Computed values

| formula | symmetry | system | functional | remark | result |
|---|---|---|---|---|---|
| NbPd6Cu | #123 | neutral Cu antisite on the Pd site (Cu_Pd) (next to 4 Cu and 8 Pd), 32-site supercell | LDA | - | density of states within about 0.4 eV of the Fermi level 0.718 states/eV per atom |
| YbPt3 | #221 | Ir substituting for Pt (Ir_Pt), 1 in every 24 substituted | optB88-vdW | 4f moments left out | density of states within about 0.4 eV of the Fermi level 0.774 states/eV per atom; net spin moment of the cell 0.002 μB; largest spin moment on one atom 0.000 μB |